Simulation summary

At the HSE06 level, PbSnPo2 [R-3m, no. 166] shows a calculated energy gap of 0.25 eV.

At the r2SCAN level, the (010) facet of Ba2TiS3Se [Immm, no. 71] (slab thickness = 7.3 Å) shows a calculated energy gap of 0.22 eV.

At the PBEsol+DMFT level, the (100) surface of VFePt2 [Pmmn] (4.3 Å film) shows a calculated energy gap of 0.00 eV.

According to HSE06, Zr4CuAu3In4 [P-43m, no. 215] has a calculated energy gap of 0.19 eV.